According to r2SCAN+rVV10, P6₃/mmc WSe₂ (0001) on a Cmcm BaPdS₂ (010) substrate has a W_sep of 0.423 J/m², a minimum interfacial distance of 3.43 angstrom and an interface dipole potential step ΔV of 0.594 eV. According to HSE06 + SOC, the junction between Cd₀.₅₆₂₅Zn₀.₄₃₇₅Se and Mg₀.₆₈₇₅Cd₀.₃₁₂₅S on a (001) Zn₀.₆₂₅Cd₀.₃₇₅Se substrate has a band offset CBM(second layer) − CBM(first layer) of 0.692 eV, a band offset VBM(first layer) − VBM(second layer) of 1.07 eV, a computed band gap Eg of the first layer of 1.67 eV and a computed band gap Eg of the second layer of 3.43 eV. According to DFT (r2SCAN), tetragonal RuW₂V₂ (I4/mmm, #139) has a density ρ of 13.21 g cm⁻³, an energy relative to the most stable decomposition products of 34 meV per atom, an atomisation energy per atom of 6.51 eV per atom and a density of states at the Fermi level of 0.66 per eV per atom. According to r2SCAN+rVV10, Pm-3n Nb₃Te (110) on a C2/c Ta₂O₅ (100) substrate (remark: this method failed a lab check: work of separation) has a W_sep of 2.60 J/m². At the a dielectric-dependent hybrid + SOC level, the junction between NaSb₀.₂₅Nb₀.₇₅O₃ and NaSbO₃ on a (001) SrTiO₃ substrate (remark: this method failed a lab check: barrier for electrons) shows a band offset CBM(second layer) − CBM(first layer) of -0.847 eV. According to r2SCAN+rVV10, Cmcm CaSO₄ (100) on a P4₂/mnm SnO₂ (110) substrate has a W_sep of 0.564 J/m², a minimum interfacial distance of 2.26 angstrom and an interface dipole potential step ΔV of -0.682 eV. At the r2SCAN+rVV10 level, Pnma Cr₃C (011) on a R-3c LaAlO₃ (11-20) substrate (remark: this method failed a lab check: work of separation) shows a W_sep of 2.17 J/m². According to HSE06 + SOC, Hg0.6875Cd0.3125Te/Zn0.125Cd0.875Se0.375Te0.625 on CdTe(001) has a band offset CBM(second layer) − CBM(first layer) of 0.555 eV, a band offset VBM(first layer) − VBM(second layer) of 0.400 eV, a computed band gap Eg of the first layer of 0.105 eV and a computed band gap Eg of the second layer of 1.06 eV. According to r2SCAN+rVV10 with HSE06 band edges, monolayer antimonene on RhTe2 (remark: this method failed a lab check: a barrier's change between two contacts, against spectra) has an n-type barrier height of 0.897 eV and a p-type barrier height of 0.572 eV. According to r2SCAN+rVV10, I41/amd TiO2(101) on P21/m HfSe3(001) has a W_sep of 0.302 J/m², a minimum interfacial distance of 3.09 angstrom and an interface dipole potential step ΔV of 0.343 eV. According to r2SCAN+rVV10, Pnma Co₂Si (101) on a Pna2₁ BiInO₃ (100) substrate (remark: this method failed a lab check: work of separation) has a W_sep of 2.12 J/m². At the r2SCAN+rVV10 with HSE06 band edges level, Pbcn FeAl₃Si₂ (001)/Pnma SrHfO₃ (010) (remark: this method failed a lab check: a barrier's change between two metals on one substrate) shows an n-type barrier height of 1.98 eV and a p-type barrier height of 3.77 eV. At the r2SCAN+rVV10 level, monoclinic B₁₃CN (P2₁/m, #11) shows a density ρ of 2.54 g cm⁻³ and an atomisation energy per atom of 6.55 eV per atom. According to r2SCAN+rVV10, I-42d ZnSiAs2(110) on Fd-3m Si(110) has a W_sep of 2.57 J/m², a minimum interfacial distance of 2.33 angstrom and an interface dipole potential step ΔV of -0.302 eV. According to an optimally tuned hybrid (PBE-based), orthorhombic ordered InBr₀.₅Cl₀.₅ (Amm2, #38) has a tuned short-range exact-exchange mixing parameter of 38.1 % and a spread of the Wannier function used for tuning of 2.90 Å². At the r2SCAN+rVV10 level, F-43m GaAs (110) on a Pbam Ca₂SnO₄ (010) substrate, lattice match 2 shows a W_sep of 1.56 J/m², a minimum interfacial distance of 1.90 angstrom and an interface dipole potential step ΔV of -0.0986 eV. At the r2SCAN+rVV10 with HSE06 band edges level, P6₃/mmc MoSe₂ (0001)/P-3m1 Ba₅Nb₄O₁₅ (0001) shows a band offset VBM(film) − VBM(substrate) of 0.866 eV and a band offset CBM(film) − CBM(substrate) of -1.83 eV. At the r2SCAN+rVV10 with HSE06 band edges level, TiAl(101) on ZrO2(210) (polar orthorhombic hafnia structure) shows an n-type barrier height of 1.29 eV. According to r2SCAN+rVV10 with HSE06 band edges, Fm-3m LiCl (100)/I4/mmm Ba₂ZrS₄ (001), lattice match 2 has a band offset VBM(film) − VBM(substrate) of -2.43 eV and a band offset CBM(film) − CBM(substrate) of 4.10 eV. At the r2SCAN+rVV10 with HSE06 band edges level, P63/mmc Ti2AlC(0001) on P63mc AlN(11-20), fit 3 (remark: this method failed a lab check: a barrier's change between two metals on one substrate) shows an n-type barrier height of 2.22 eV and a p-type barrier height of 3.43 eV. At the r2SCAN+rVV10 level, Pnma YAlO₃ (100) on a F-43m CdS (110) substrate shows a W_sep of 0.659 J/m², a minimum interfacial distance of 2.21 angstrom and an interface dipole potential step ΔV of -0.589 eV. At the derived from HSE06 and from an estimate of the branch point (r2SCAN+rVV10) level, tetragonal Cd₄Sr₄SbAs₃F₄ (P4mm, #99) shows a shifted branch-point energy relative to the valence band maximum of -0.1 eV. At the r2SCAN+rVV10 with HSE06 band edges level, P-3m1 Mg3Sb2(0001) on P6322 BaAl2O4(0001) shows a band offset VBM(film) − VBM(substrate) of 5.03 eV and a band offset CBM(film) − CBM(substrate) of -0.0901 eV. According to r2SCAN+rVV10 with HSE06 band edges, Fm-3m NaCl (110)/Pnma LaRhO₃ (001), lattice match 2 has a band offset VBM(film) − VBM(substrate) of -3.67 eV and a band offset CBM(film) − CBM(substrate) of 0.872 eV.